HSE predicts that the (100) face of BeHgZn3Te5 in #44 (8.5 Å thick layer) has a calculated electronic band gap of 2.0 eV. r²SCAN gives Nb3V in Fm-3m a calculated electronic band gap of 0.0 eV. HSE predicts that the (110) face of NH4At in #215 (6.2 Å thick layer) has a calculated electronic band gap of 3.3 eV. HSE predicts that IrZn8 in I4/mmm has a calculated electronic band gap of 0.0 eV. r²SCAN predicts that the (0001) face of Fe3Ni in #166 (6.5 Å thick layer) has a calculated electronic band gap of 0.0 eV. HSE gives the (110) face of Ni4Zn in #87 (11.7 Å thick layer) a calculated electronic band gap of 0.0 eV. HSE06+D3(BJ) gives a freestanding sheet of Ti2VSe6 in #12 (number of layers: 2) a calculated electronic band gap of 0.0 eV. DFT-LDA gives the (110) face of Sc6S5 in #12 (5.2 Å thick layer) a calculated electronic band gap of 0.0 eV. r²SCAN+rVV10 predicts that LaMoO4 in #141 has a calculated electronic band gap of 0.0 eV. HSE12 predicts that the (100) face of SrRhCoAs2 in #119 (3.9 Å thick layer) has a calculated electronic band gap of 0.0 eV. HSE predicts that the (010) surface of Pd5CuGa6 in Cmmm (19.5 Å film) has a calculated electronic band gap of 0.0 eV. HSE gives a (100) thin film of ordered In0.25Ga0.75 (approximately 8 Å in thickness, {110}-oriented in the parent tetragonal frame, tin in place of the outermost gallium) a calculated electronic band gap of 0.0 eV.